1. α-cristobalite SiO2(101) with 4.9 single silanols per nm², C atom (in C4H12NOSi; bonded to 3 H and Si) of the adsorbed product of the step O-SiMe2(NMe2)* + N2O → O-SiMe(NMe2)(OMe)* + N2 (earlier: SiMe2(NMe2)2 binds at O-H and loses NMe2 as HNMe2), coverage 0.61 per nm²: PBEsol ΔSCF on r2SCAN+rVV10 geometries (remark: not checked against measurements; the product may have lower forms) ΔBE(C 1s) relative to C bonded to 3 H and 1 Si in Me2Si(NMe2)2(g) 0.78 eV